First-principles data

HSE06 on r²SCAN geometries run on a-In-Zn-O (cation ratio In:Zn = 5:1), O atom (bonded to 2 In and 1 Zn; to 2 In and 2 Zn without the defect; 1.55 Å from the defect) at an O vacancy holding two H (charge +2; as one H on metal and a hydroxyl; the missing O was bonded to 2 In and 1 Zn; nearest metals Zn at 1.9 Å, In at 2.3 Å, In at 2.5 Å, Zn at 2.7 Å and In at 3.4 Å) (remark: such values missed their lab check; a learned potential made the glass) finished: C_Q(¹⁷O) = -4.16 MHz
HISS run on O at an interstitial site near the interface between (11-20)-oriented 4H-SiC and its SiO2 overlayer, 3.5 Å into the amorphous SiO2 from interface 1, bonded to 1 O + 1 Si at charge +1, bonded to 2 Si at charge -2, Fermi level at the VBM of 4H-SiC, against O2 molecules (remark: one site in one model; not converged with the cell's size; not checked against measurements) finished: formation energy for a defect charge of +1 = 2.32 eV, formation energy for a defect charge of 0 = 1.61 eV
rev-vdW-DF2 on r²SCAN+rVV10 geometries run on organosilicate glass (SiCOH) with one methyl group to each Si (modelled as Si22C22O33H66), reaction Si-CH3 + H2S → Si-SH + CH4 of one molecule with one Si-CH3 bond, at one 1.84 Å bond picked as typical, with the attacked Si bonded to O at 1.63, O at 1.63, O at 1.63 and C at 1.84 Å, and the leaving C to 3 H and 1 Si at angles of 111°, 111° and 111° to the bond (remark: the same calculation in r2SCAN+rVV10 missed its lab check on reaction energies; the glass is a bond-switching model) finished: reaction energy (relative to the gas-phase molecule and pristine glass, by-product in the gas phase, negative if exothermic) = -0.64 eV
transition-state theory on r²SCAN+rVV10 run on Al/Au(111) (single adatom, 1.5% biaxial tensile strain) (remark: not checked against measurements; the adatom is metastable, as it's lower once it enters or rearranges the surface) finished: per-path rate constant for hopping in the lowest-barrier direction at 25 °C = 1.5e+11 s⁻¹
HSE06 on r²SCAN geometries run on amorphous In-Zn oxide (In:Zn = 1:5), Zn atom (bonded to 5 O at 2.00 to 2.40 Å), defect-free, quenched sample 5 (remark: such values missed their lab check; a learned potential made the glass) finished: ⁶⁷Zn NQCC (C_Q) = -11.6 MHz
r²SCAN run on B-Nb2O5 in C2/c, interstitial W (remark: the guest may have taken a host atom's site) finished: shortest W–O bond length, q = +6 = 1.84 angstrom, shortest W–O bond length, q = +4 = 1.83 angstrom
r²SCAN+rVV10 run on glassy As2Se3, reaction As-Se + HF → As-F + H-Se of one molecule with one As-Se bond, at one 2.43 Å bond picked for a low product, with the attacked As bonded to 3 Se, and the leaving Se to 2 As at an angle of 88° to the bond (remark: not checked against measurements; a learned potential made the glass) finished: energy of the pre-reaction complex relative to the gas-phase molecule and the bare glass = -0.45 eV
HSE run on tetragonal perovskite BTO, Pt_i center (remark: the perfect host is probably unstable at 0 K; a lower state may be missing; spin-orbit coupling matters here, and is left out; less sure for a partly filled d or f shell; a charge may not be stable; the host's gap is unsure; this method missed its lab check) finished: transition level (4+/3+) above E_v = 0.11 eV, transition level (4+/3+) below E_c = 3.24 eV
r²SCAN+rVV10//rev-vdW-DF2 run on the reaction CH3CH2CH* → CH3CH2C* + H* on Mo/Si-terminated tetragonal MoSi2(110) (remark: the same calculation in rev-vdW-DF2 missed its lab check) finished: activation barrier relative to the adsorbed reactant = 0.22 eV
HISS run on diamond cubic Si in Fd-3m, B on Si's site next to S on Si's site, net spin 0 μB at charge +1 and 1 μB at charge 0 finished: configuration coordinate displacement ΔQ for the +1/0 transition = 0.79 amu^½ Å, ΔR_max between charge states +1 and 0 = 0.07 angstrom
binary-encounter-Bethe (BEB) theory on G0W0 levels//ωB97X-D3(BJ) run on gaseous AsEt2, name: diethylarsenic (remark: not checked against measurements) finished: energy of the electron-impact ionisation cross-section maximum = 66 eV
PBE0-D3(BJ)/SMD//B3LYP-D4 run on H3PO4-mediated Si–O bond hydrolysis in Si(OSiH3)2Cl–OSiH3 (SiO2 cluster model) in water, 3 further explicit waters, etchant at 1 mol/L, associative path (remark: this method missed its lab check; the change with temperature is unreliable; a structure keeps a stray imaginary mode) finished: log10 k (Eyring, per bond, k in s⁻¹, 80 °C, 1 M etchant) = 1.3, log10 k (Eyring, per bond, k in s⁻¹, 160 °C, 1 M etchant) = 1.4
HISS run on a Ga vacancy with added H near the interface of amorphous HfO2 on amorphous InGaZnO4, 1.0 Å into the amorphous InGaZnO4 from interface 1 (remark: one site in one model; includes a wider rearrangement of the stack; an unsure charge correction; a broken-symmetry spin state; its depth differs with its charge; not checked against measurements) finished: binding energy of H relative to a free H atom (positive if bound), charge state +1 before and after binding = 5.52 eV
PBEsol + defect scattering theory run on vanadium trialuminide in I4/mmm, #139, nearest-neighbor N_i–Vac_Al pair, vacancy on the 4d Al site, D022 structure (remark: not checked against measurements; only the initial slope, as a whole at.% may add far less) finished: isotropic average of the dilute-limit defect resistivity per at.% = 132 μΩ cm per at.%
HSE06 ΔSCF run on HfO2-on-silicon system with (001) substrate orientation, O atom (bonded to 3 Hf at 2.06 to 2.14 Å; 1.9 Å from the defect's centre; 6.9 Å into the amorphous HfO2 from the interface) at an O vacancy (charge +2; 6.6 Å into the amorphous HfO2 from the interface) in a stack (remark: atoms' shifts narrowly missed their lab check; one small model of the interface; not converged with the cell's size) finished: E_B(O 1s, with defect) − E_B(O 1s, same atom without defect) = 0.81 eV
r²SCAN-D4//ωB97X-D3(BJ) run on gas-phase dissociative ionization e⁻ + GeH(NMe2)2 → GeH(NMe2) + NMe2⁺ (rearranged) + 2 e⁻ (remark: not checked against measurements) finished: minimum energy thermochemically required for the reaction at 0 K = 7.25 eV
r²SCAN run on a-Ga-Zn-O (cation ratio Ga:Zn = 1:2), O atom (bonded to 4 Zn; 2.71 Å from the defect) at an O vacancy (charge 0; the missing O was bonded to 4 Zn; nearest metals Zn at 1.4 Å, Zn at 1.4 Å, Zn at 1.7 Å, Zn at 3.1 Å and Zn at 3.4 Å) (remark: not checked against measurements; a learned potential made the glass; with the core hole its sign may differ) finished: O 1s XPS binding energy shift (initial-state approximation) referenced to the mean of all O sites in the defect-free film = 0.00 eV, initial-state contribution to the O 1s binding energy shift, referenced to the same atom with no defect present = -0.10 eV
rev-vdW-DF2 run on CH3CH(CH3)OH(ads) on PF3-precovered Mo(110) with a PF3 areal density of 3.6 × 10^14 cm⁻², 1.12 nm² cell finished: total net Bader charge summed over the adsorbate atoms = 0.06 e, ΔWF on adsorption = -0.56 eV, wavenumber of the stiffest harmonic adsorbate mode = 3451 cm-1
DFT-LDA run on HfO2:(La,Nb) in the polar Pca2₁ phase, on 6.25% and 6.25% of cation sites respectively, clamped to the polar phase's (001) plane at +2% biaxial strain, in its own lowest orientation, one quasi-random Hf28La2Nb2O64 cell (remark: not checked against measurements) finished: total energy relative to the ferroelectric orthorhombic (Pca2_1) film = -10.1 meV per formula unit
rev-vdW-DF2 run on AlN(0001), with OH on three in four of the top Al atoms and H2O on the rest, band of the Al-O stretch of OH2 bonded to Al (mixed with the motion of the slab's own bonds; 3 modes per cell), 1.0 nm² cell (remark: the slab has an unscreened polarization field) finished: intensity-weighted average harmonic wavenumber = 591 cm-1
DD-PBE0 on HSE06 geometries run on wurtzite gallium nitride, nearest-neighbor Mn_Ga–Si_Ga pair, charge +1, spin 2, about Cs symmetry, nucleus: Ga with 4 N at 1.94 to 1.96 Å, 3.16 Å from the atom with the most spin, mean of 2 alike (remark: the isotropic part lacks core polarization) finished: isotropic hyperfine parameter a(⁶⁹Ga) = 15.1 MHz, axial hyperfine coupling constant b of ⁶⁹Ga (with A∥ = a + 2b) = 0.94 MHz
r²SCAN run on α-aluminium fluoride, Ir_Al center (remark: this charge state isn't settled) finished: shortest Ir–F bond length, q = +2 = 1.88 angstrom, Ir off-site displacement, q = +2 = 0.01 angstrom, shortest Ir–F bond length, q = +1 = 1.95 angstrom, Ir off-site displacement, q = +1 = 0.01 angstrom, shortest Ir–F bond length, q = 0 = 1.99 angstrom, Ir off-site displacement, q = 0 = 0.01 angstrom
TASK run on an O vacancy near the interface of HfSiO4 on Si(001), 0.7 Å into the amorphous HfSiO4 from interface 2, the lower (001) face of Si against HfSiO4, at a site bonded to 2 Hf + 1 Si (remark: one site in one model; one charge is only metastable; the same calculation in HSE06 missed its lab check) finished: +1/0 CTL with respect to the VBM of Si = -0.41 eV
r²SCAN+rVV10 with PBEsol's Born charges and ε∞ run on rutile cell of 16 TiO2 formula units with substitution of 1 V for Ti and 1 N for O, lowest arrangement found, stress-free, space group Cm, the ideal rutile cell's axes a ≤ b, single domain at 0 K and fixed strain (remark: this method missed its lab check; the cell is polar, so this may be a frozen ferroelectric's response; undoped rutile TiO2 comes out much too soft) finished: lowest principal value of the static dielectric constant κ = 164, second-largest eigenvalue of the total (electronic + ionic) dielectric tensor = 245, largest principal static dielectric constant = 315
HSE run on cubic diamond (carbon), Au_C center, charge -2, spin 1/2, about Cs symmetry, nucleus: C with 4 C at 1.52 to 1.55 Å, 5.36 Å from the atom with the most spin finished: ¹³C Fermi contact term a = 18.7 MHz, ¹³C anisotropic hyperfine parameter b (A∥ = a + 2b) = 1.46 MHz, Voronoi spin population of the atom = 0.012 electrons, s-orbital spin population in the atom's PAW sphere = 0.003 electrons, p-orbital spin population in the atom's PAW sphere = 0.007 electrons
r²SCAN run on YAl3N4 in Cm, #8, Re_Y center, an ordered alloy (remark: the spin is unsure) finished: local magnetic moment on the Re atom in charge state +1, within its PAW sphere = 0.84 μ_B
binary-encounter-Bethe (BEB) theory on G0W0 levels//ωB97X-D3(BJ) run on gaseous CoH2F, name: fluorodihydridocobalt (remark: not checked against measurements; a ground state's spin is unsure; a species has a lower, rearranged form) finished: total electron-impact ionization cross section at 100 eV = 6.16 Å², total electron-impact ionization cross section at 200 eV = 5.67 Å², total electron-impact ionization cross section at 500 eV = 3.87 Å², total electron-impact ionization cross section at 1000 eV = 2.52 Å²
HISS run on O vacancy with added N near the amorphous ZrO2/amorphous Al2O3 interface, 0.1 Å into the amorphous Al2O3 from interface 1 (remark: one site in one model; the defect moves or rebonds away from this site; an unsure charge correction; its depth differs with its charge; the same calculation in HSE06 missed its lab check) finished: defect level (+5/+1) above E_V of a-ZrO2 = 2.41 eV
HISS run on near-interface In vacancy at Al2O3 on In-terminated InP(001), 0.2 Å into the InP from interface 1, the upper cation-terminated (001) face of InP against Al2O3, at a site bonded to 3 O + 2 P (remark: one site in one model; one charge is only metastable; includes a wider rearrangement of the stack; not converged with the cell's size; a charge may be bound only by the small cell; the same calculation in HSE06 missed its lab check) finished: ε(-1/-2) − E_VBM, InP = -0.34 eV
LAK on r²SCAN geometries run on amorphous In-Ga-Zn oxide (In:Ga:Zn = 2:3:1), Ga atom (bonded to 4 O; to 5 O without the defect; 3.82 Å from the defect) at an O vacancy (charge 0; the missing O was bonded to 1 In, 1 Ga and 2 Zn; nearest metals Ga at 1.3 Å, Zn at 1.8 Å, Zn at 1.9 Å, In at 2.4 Å and In at 3.3 Å) (remark: such values missed their lab check; a learned potential made the glass) finished: C_Q(⁷¹Ga) = -5.2 MHz
HSE06 on r²SCAN geometries run on oxygen-doped SiGe (F-43m) with a dopant concentration of 7.3×10²⁰ atoms/cm³ (3.12% of the silicon replaced), ordered alloy, periodic array of neutral dopants, at the undoped r2SCAN lattice, site symmetry 3m, no spin-orbit coupling (remark: not checked against measurements; another form is close in energy, and other methods may prefer it) finished: L-valley offset from the conduction band edge in the undoped material = 0.427 eV, doping shift ΔE_L − ΔE_c of the CB valley at L relative to the band edge = -0.013 eV
GGA-PBEsol run on α-cristobalite SiO2(101) slab bearing 4.9 single silanols (≡Si-OH) per square nanometer of surface, band of the Si-O stretch of OH bonded to Si (mixed with the bend of OH bonded to Si; motion of the slab's own bonds; 5 modes per cell) at the reacting site before the step O-SiMe3* + HfCl4 → O-HfCl3* + SiMe3Cl (earlier: SiMe3(NMe2) binds at O-H and loses NMe2 as HNMe2), 1.6 nm² cell (remark: not checked against measurements) finished: surface-normal component of the infrared intensity per cell = 340 km/mol